First-principles data

## Sn2Si3 (Imm2), at 4.5 GPa
r²SCAN results
lowest optical phonon at the zone centre (negative if imaginary): 36.64 cm⁻¹

## LaHS2 (P2_1/m)
PBEsol+D3 results
remark: without LO-TO splitting
highest zone-center phonon: 2525 cm-1

## Ca2Sc2Si2O (I4/mmm)
LAK results
calculated band gap: 0.00 eV

## Al5AsSb4 (Cm)
PET-MAD-S 1.6+D3(BJ) (machine-learned potential) results
bulk modulus: 55 GPa